Calculated properties

With HSE06 hybrid DFT, we obtain for substitutional Ga on an Hf site near the amorphous HfO$_{2}$/amorphous In$_{3}$GaZn$_{2}$O$_{8}$ interface (5.8 Å from interface 1 in a-HfO$_{2}$, coordinated by 6 O) (remark: one site in one model; shallow levels aren't counted) an equilibrium trap charge state with E$_{F}$ at E$_{v}$ of a-In$_{3}$GaZn$_{2}$O$_{8}$ of 1 e and a defect charge state with the Fermi level at the conduction band edge of amorphous In$_{3}$GaZn$_{2}$O$_{8}$ of -1 e.

Calculations on the complex formed by Se at the S position and Re at the Mo position (SeS–ReMo) in 2H-MoS$_{2}$ [P6$_{3}$/mmc, hexagonal] (2H polytype, at the measured lattice, charge -1, atom: Se with 2 Mo at 2.52 to 2.56 Å, 1 Re at 2.54 Å and 7 S at 3.01 to 3.23 Å, part of the defect) with PBEsol ΔSCF on r²SCAN geometries (remark: such values missed their lab check, which had only other elements) yield a Se 3d core-level binding energy shift relative to substitutional Se on the S site in charge state 0 of -0.38 eV.

Calculations on the reaction SiF4(g) → SiF3* + F* (dissociative adsorption) at two neighbouring top atoms (bare Si and bare Si) on otherwise H-saturated 4H-SiC(0001) (0.98 nm² simulation cell) with r²SCAN+rVV10 (remark: its electronic state is in doubt) yield a change in the product's energy relative to the separated reactants on including ZPE of 0.04 eV.

With LAK on r²SCAN geometries, we obtain for an O atom (bonded to 3 Ga; 3.85 Å from the defect) at interstitial H (charge +1; as a hydroxyl; nearest metals Ga at 2.3 Å, Ga at 2.5 Å, Ga at 2.5 Å, Ga at 2.7 Å and Zn at 2.8 Å) in amorphous Ga-Zn oxide (Ga:Zn = 2:1) (remark: such values missed their lab check; a learned potential made the glass; includes a lasting rearrangement of the glass) a ¹⁷O quadrupolar coupling constant C_Q of 5.34 MHz.

With PBEsol (partly with r²SCAN force constants) + T-matrix, we obtain for a H substitutional (HC) in C [Fd$\bar{3}$m, cubic] (q = 0, 1 unpaired e⁻, off-site H) (remark: not checked against measurements; leaves out scattering by the defect's spin or reorientation; from a small supercell, whose images affect the defect strongly) a minimum resonant phonon-scattering frequency, sharp or broad, from the phase shifts δ(ω) of 11 THz.

Calculations on the complex formed by Mg at the Al position and Mg at the Al position (MgAl–MgAl) in alpha-Al$_{2}$O$_{3}$ [R$\bar{3}$c, rhombohedral] (charge -1, spin 1/2, about C1 symmetry, nucleus: Mg with 6 O at 1.95 to 2.06 Å, part of the defect, 2.02 Å from the atom with the most spin) with DD-PBE0 on HSE06 geometries yield a ²⁵Mg nuclear quadrupole coupling constant of 6.35 MHz and a site spin magnetisation (Voronoi-cell integration) of -0.002 electrons.

With r²SCAN+rVV10 on rescaled r²SCAN geometries, we obtain for one Br atom captured by the Si monovacancy in Si2 Ti1 [Cmcm, orthorhombic] (lowest-energy V_Si site, Br coordination: 4 Ti + 8 Si, incl. E$_{f}$(V_Si), μ_Br from HBr with H$_{2}$ released, μ_Si from pure Si) (remark: not checked against measurements) an energy of solution ΔE$_{sol}$ (ZPE not included) of 3.47 eV and an E$_{sol}$ incl. r2SCAN ZPE of 3.47 eV.

Calculations on gaseous RhCp(NCMe) (name: (acetonitrile)(cyclopentadienyl)rhodium) with G0W0@ωB97X-D3(BJ)//ωB97X-D3(BJ) (remark: not checked against measurements) yield an electron binding energy of occupied level 1, numbered downward from the highest with degenerate levels taken together of 7.5 eV, an electron binding energy of occupied level 2, numbered downward from the highest with degenerate levels taken together of 8.1 eV, an electron binding energy of occupied level 3, numbered downward from the highest with degenerate levels taken together of 8.5 eV, an electron binding energy of occupied level 4, numbered downward from the highest with degenerate levels taken together of 10.0 eV, an electron binding energy of occupied level 5, numbered downward from the highest with degenerate levels taken together of 10.5 eV and an electron binding energy of occupied level 6, numbered downward from the highest with degenerate levels taken together of 11.7 eV.

With LC-ωPBE-D3(BJ)/SMD//B3LYP-D4, we obtain for HF$_{2}$⁻-mediated Ga–N bond scission in the GaN model cluster GaF$_{2}$(H$_{2}$O)-NHGa(OH)$_{2}$(H$_{2}$O) in water (3 additional explicit water molecules, 1 M etchant, pathway in which the metal first binds the incoming group) (remark: this method missed its lab check; rough, as its top isn't a saddle; the metal has fewer neighbors than in many solids, so may react far more easily than its film; the metal may hold too few waters; ωB97M-V's barriers on metals are below measured ones; forms with a further bridge, which can be much lower, were left out) a ΔG‡ at 25 °C (maximum rise in G from the reactants or any prior minimum) of 60.6 kJ mol⁻¹ and a lg(k/s⁻¹) per bond from Eyring theory at 25 °C and c(etchant) = 1 mol/L of 2.2.

Calculations on a freestanding 1.66-nm-thick (101)-oriented thin film of Ir1 Si1 [Pnma, orthorhombic] (24 atomic layers thick, Ir surface and Si subsurface layers on each side, 0.21 Å apart before relaxation) with PBEsol on rescaled r²SCAN geometries (remark: not checked against measurements) yield an energy ΔE above the bulk crystalline phase (T = 0 K) of 0.268 eV per atom and a surface excess energy based on nominal area at 0 K of 2.54 J m⁻².

With PBEsol on rescaled r²SCAN geometries, we obtain for a freestanding 3.01-nm-thick (0001)-oriented thin film of Ti [P6$_{3}$/mmc, hexagonal] (at 300 K, for charge transport in the [1$\bar{1}$00] direction in a slab of 13 atomic planes) (remark: not checked against measurements; functionals differ widely on its moments) a width-normalized ballistic conductance at ΔE$_{F}$ = -0.2 eV of 25.4 G₀/nm, a width-normalized ballistic conductance at ΔE$_{F}$ = -0.1 eV of 26.9 G₀/nm, a width-normalized ballistic conductance at ΔE$_{F}$ = +0.1 eV of 32.1 G₀/nm and a width-normalized ballistic conductance at ΔE$_{F}$ = +0.2 eV of 39.6 G₀/nm.

With rev-vdW-DF2, we obtain for SiBr$_{2}$CH$_{3}$* decomposition to CH$_{3}$* and SiBr$_{2}$* over the Si-terminated (210) facet of HfSi (lattice parameters ordered b < c < a) (remark: this method missed its lab check) a forward barrier E$_{a}$,fwd, referenced to the adsorbed reactant of 1.40 eV.

With r2SCAN meta-GGA, we obtain for a Zn atom (bonded to 5 O; 3.75 Å from the defect) at an O vacancy (charge 0; the missing O was bonded to 1 In, 1 Ga and 2 Zn; nearest metals Ga at 1.7 Å, Zn at 2.0 Å, In at 2.4 Å, Zn at 2.5 Å and Ga at 3.2 Å) in amorphous mixed oxide of indium, gallium and zinc in the atomic proportions 3:2:1 (remark: such values missed their lab check; a learned potential made the glass) a ⁶⁷Zn quadrupole coupling constant (C_Q) of -7.6 MHz and a quadrupolar asymmetry parameter η$_{Q}$ of 0.81.

With r2SCAN meta-GGA, we obtain for Nb at the B position (NbB) in c-BN (remark: the spin is unsure) a no. of unpaired e⁻ (charge +2) of 0.0, a no. of unpaired e⁻ (charge +1) of 1, a no. of unpaired e⁻ (charge 0) of 2, a Nb site-projected magnetic moment inside the PAW augmentation sphere, defect charge +1 of 0.77 μB and a Nb site-projected magnetic moment inside the PAW augmentation sphere, defect charge 0 of 1.49 μB.

Calculations on an O atom (bonded to 4 In; 3.25 Å from the defect) at an O vacancy (charge 0; the missing O was bonded to 3 In; nearest metals In at 1.7 Å, In at 2.0 Å, In at 2.2 Å, In at 3.2 Å and In at 3.3 Å) in In-Ga-O in the amorphous phase (In:Ga at. ratio 2:1) with r2SCAN meta-GGA (remark: not checked against measurements; a learned potential made the glass; with the core hole its sign may differ) yield an initial-state O 1s core-level shift (CLS) from the mean O binding energy in the defect-free film of 0.16 eV and a defect-induced initial-state shift in the O 1s binding energy of the same atom of 0.04 eV.

With r²SCAN+rVV10, we obtain for a shorted capacitor of wurtzite Ga0.67Sc0.33N (0001) between Ta(110) electrodes (8 cation planes thick, ordered alloy with zigzag chains of the rarer cation, bcc Ta strained to fit the film, single domain, at the interface that the polarization points toward) (remark: not checked against measurements; the electrode is strained by up to 6.4%; an interface reacted; the film reconstructed here) an interfacial separation (outermost film cations to first electrode plane) of 2.18 angstrom, a Δz$_{buckling}$ (first electrode layer) of 0.64 angstrom, a Bader charge summed over the near half of the electrode, per interface area of 9.83 e/nm², a mean Bader charge q$_{Bader}$ of the film's outermost N of -1.71 e and a Δz$_{max}$ of the film's N beyond its outermost cations of 3.22 angstrom.

Calculations on the complex formed by Mn at the Ga position and In at the Ga position (MnGa–InGa) in wurtzite GaN [P6$_{3}$mc, hexagonal] (charge +2, spin 1, about C1 symmetry, nucleus: Ga with 4 N at 1.92 to 2.03 Å, 3.19 Å from the atom with the most spin) with r²SCAN on HSE06 geometries (remark: the isotropic part lacks core polarization; in a test radical the isotropic part was over 25% off the all-electron value) yield a Fermi contact term for ⁶⁹Ga of 26.1 MHz and an axial hyperfine coupling constant b of ⁶⁹Ga (with A∥ = a + 2b) of 2.07 MHz.

With r²SCAN ΔSCF on r²SCAN+rVV10 geometries, we obtain for a C atom (in CH3; bonded to 3 H, and to Si of the surface) of reacted AlMe3 (split into C2H6AlCl (with Cl from the slab, on Cl) and CH3 (on Si)) on Si$_{0.5}$Ge$_{0.5}$(100)-(2×1) with the dangling bond of every dimer atom saturated by one Cl (adsorbate coverage of 0.82 per nm²) (remark: its lab check passed, but had no case like this; one random arrangement of the alloy; other products may be lower) a BE(C 1s) relative to E$_{vac}$ of the surface prior to adsorption (single-line experimental calibration) of 289.19 eV.

Calculations on the band of the scissor of CH2 bonded to C and Zn (one mode per cell) at the reacting site after the step ZnEt2 → ZnEt* + Et* on bare molybdenum (110) substrate (slab model with a cell area of 1.1 nm²) with r²SCAN+rVV10 (remark: such values missed their lab check in r2SCAN+rVV10; the product may have lower forms) yield a harmonic frequency of 1437 cm-1.

Calculations on adsorbed CO$_{2}$ on Ir(211) with preadsorbed O at 9.1 atoms/nm² (periodic surface cell of 1.09 square nanometres) with rev-vdW-DF2 (remark: the layer has a lower arrangement that the search missed; the search may have missed a lower arrangement of the layer) yield a Bader net charge Q$_{ads}$ of -0.01 e, an adsorption-induced work function shift Δφ of -0.05 eV and a highest unscaled harmonic adsorbate frequency ω$_{max}$ of 2342 cm-1.

With DFT (PBEsol), we obtain for the band of the antisymmetric Si-C stretch of CH3 bonded to Si (mixed with the rock of CH3 bonded to Si; 2 modes per cell) at the reacting site before the step O-SiMe3* + AlCl3 → O-AlCl2* + SiMe3Cl (earlier: SiMe3(NMe2) binds at O-H and loses NMe2 as HNMe2) on SiO$_{2}$(101) (α-cristobalite, 4.9 single silanols/nm²) (slab model with a cell area of 1.6 nm²) a mean bond length ⟨r⟩ of the stretching bonds of 1.865 angstrom.

Calculations on a regular arsenic-arsenic bond near the interface of Al$_{2}$O$_{3}$ with the arsenic-terminated (001) face of In$_{0.5}$Ga$_{0.5}$As (1.2 Å into the In0.5Ga0.5As from interface 1, the upper As-terminated (001) face of In0.5Ga0.5As against Al2O3, total charge 0, reaction: among the atoms of As-As + HCl, a step that breaks As-As and As-H and forms As-As and As-H) with HSE06 hybrid DFT (remark: one path at one site in one model; not checked against measurements) yield an E$_{FS}$ − E$_{IS}$ of -0.76 eV.

With r2SCAN meta-GGA, we obtain for Mo_Ti at the coherent C54-TiSi$_{2}$(001)/O-terminated SiO$_{2}$(0001) (α-quartz) interface (in place of Ti, 1.2 Å from the interface plane, 0.59 nm² per solute atom, 1:1 surface-cell supercell match, 0.1° in-plane twist, strain of -2.9% and -3.4% applied to SiO$_{2}$, a < b < c) (remark: not checked against measurements; an idealized interface, with no sites tried inside the SiO2) a solute binding energy relative to a substitutional site in bulk TiSi$_{2}$, negative if bound of 0.71 eV.

Calculations on the complex formed by an In monovacancy and Ga on the Zn site (VIn–GaZn) in Ga1 In1 O4 Zn1 [P2/m, monoclinic] (with an ordered cation distribution, In sublattice site surrounded by 6 O at 2.19 Å on average, net spin moment 2 μB when the charge is 0 and 1 μB when it is -1) with DD-r²SCAN (remark: one charge is never the lowest (negative U); the same atoms are lower as another defect; such values missed their lab check) yield a lattice relaxation energy in charge state 0, starting from the relaxed structure of charge state -1 of 1.31 eV, a Huang–Rhys factor for lattice relaxation after the charge-state change -1 → 0, evaluated in charge state 0 of 44, an effective phonon energy ħΩ in charge state 0, along the 0/-1 configuration coordinate of 26 meV, a lattice relaxation energy in charge state -1, starting from the relaxed structure of charge state 0 of 1.46 eV, a Huang–Rhys factor for lattice relaxation after the charge-state change 0 → -1, evaluated in charge state -1 of 43 and an effective phonon energy ħΩ in charge state -1, along the 0/-1 configuration coordinate of 31 meV.

With PBEsol ΔSCF on r²SCAN+rVV10 geometries, we obtain for a Br atom (in Br3Si; bonded to Si) of reacted SiBr4 (split into Br3Si (on Ti) and Br (on Ti)) on bare TiN(100) (coverage 0.86 per nm²) (remark: not checked against measurements; other products may be lower; a charge-transfer final state, so the main line may lie higher) a ΔBE(Br 3d5/2) vs. Br bonded to Si in SiBr$_{4}$(g) (adsorbate-free surface work function Φ added) of -3.91 eV.

With r2SCAN meta-GGA, we obtain for an O atom (bonded to 3 In; 3.49 Å from the defect) at an O vacancy with one H 3.7 Å away (charge -1; as H on metal; the missing O was bonded to 1 In and 2 Ga; the metals nearest to the vacant site are In at 1.5 Å, In at 2.0 Å, In at 2.4 Å, In at 3.3 Å and Ga at 3.3 Å) in In-Ga-O in the amorphous phase (In:Ga at. ratio 1:1) (remark: not checked against measurements; a learned potential made the glass; it may ionize in a larger cell; metals trap two of the electrons, and in HSE06 such forms are almost never as stable as charge +1; without the cell's charged background, about 0.2 eV higher per unit of positive charge; with the core hole its sign may differ) an initial-state O 1s core-level shift (CLS) from the mean O binding energy in the defect-free film of -0.28 eV and a defect-induced initial-state shift in the O 1s binding energy of the same atom of -0.20 eV.

Calculations on the encounter complex of Pt(CH$_{3}$)$_{2}$ and HBr en route to the oxidative-addition product PtH(CH$_{3}$)$_{2}$Br in the gas phase (singlet state) with ωB97X-D3(BJ) yield a Br-H bond length (bond that breaks during the reaction) of 1.43 angstrom, a bromine-hydrogen bond order from Mayer analysis for the bond that the reaction breaks of 0.95, a r(Pt–Br) for the bond made in the reaction of 2.58 angstrom, a bond order (Mayer) of the Pt–Br bond formed on going from reactants to products of 0.36, a r(Pt–H) for the bond made in the reaction of 3.18 angstrom and a bond order (Mayer) of the Pt–H bond formed on going from reactants to products of 0.00.

Calculations on Pd migration by the interstitial mechanism in TaB2 [P6/mmm] with r2SCAN meta-GGA yield a q$_{Bader}$(Pd) at the transition state of -0.63 e, a transition-state palladium magnetic moment of 0 μB, a transition-state relaxation volume of 27.0 Å³, a shortest Pd-B interatomic distance at the saddle point of 2.04 angstrom and a shortest Pd-Ta interatomic distance at the saddle point of 2.24 angstrom.

Calculations on Os-doped 2H-WS$_{2}$ (P63/mmc) with 4.17% of W sites substituted (7.7×10²⁰ cm⁻³) (bulk layered crystal, periodic neutral dopants, undoped r2SCAN+rVV10 lattice, site symmetry mm2, no SOC) with HSE06 on r²SCAN+rVV10 geometries (remark: not checked against measurements) yield an energy of the electron valley a fraction 0.25 from K toward H, referenced to the CBM, undoped host of 0.122 eV and a doping-induced change in the separation from the CB minimum of the conduction valley at 0.25 of the way from K to H of 0.040 eV.

Calculations on a (001)-oriented SrTiO$_{3}$/SrZrO$_{3}$ perovskite superlattice (stacking 3/1, all stresses relaxed, Pc structure, pc axes, a no longer than b) with r²SCAN+rVV10 (remark: not checked against measurements; its symmetry isn't settled) yield a unit-cell edge length a of 3.950 angstrom, a unit cell parameter b of 3.950 angstrom, a cell parameter along the c axis of 3.955 angstrom, a V/Z of 61.71 Å³, an average cation–anion–cation bond angle between linked octahedra of 167.8 deg and a greatest deviation of any interaxial angle from 90° of 0.1 deg.

With r2SCAN meta-GGA, we obtain for an O atom (bonded to 2 In, 1 Ga and 1 Zn; 3.23 Å from the defect) at an O vacancy (charge 0; the missing O was bonded to 2 In and 1 Ga; nearest metals In at 1.3 Å, In at 1.9 Å, Ga at 2.6 Å, Zn at 3.1 Å and In at 3.9 Å) in amorphous mixed oxide of indium, gallium and zinc in the atomic proportions 4:1:1 (remark: such values missed their lab check; a learned potential made the glass) a ¹⁷O quadrupolar coupling constant C_Q of 2.70 MHz and a quadrupolar asymmetry parameter η$_{Q}$ of 0.78.

With r²SCAN+rVV10, we obtain for a surface Co atom (bonded to 7 Si, and to Al of the adsorbate; 0.6 Å below the adsorbate-free surface's top heavy atom) beside intact adsorbed Al(NMe2)3 on pristine CoSi$_{2}$(111) terminated by a complete Si–Co–Si triple layer (adsorbate coverage of 0.91 per nm²) a shortest Co-Si bond distance of 2.22 angstrom, a longest Co–Si bond of 2.34 angstrom and a substrate–adsorbate bond distance d(Co–Al) of 2.42 angstrom.